Calculated properties

crystal	space group	system	method	DOS near EF (about ±0.4 eV) [states/eV per atom]
Pd5Ti3	P4/mmm, tetragonal	-	SG4	0.788
Cu4Sc3Si4	C2/m, monoclinic	substitutional lead on the silicon site (3-fold site), 1 in every 12 substituted	HSE06	0.182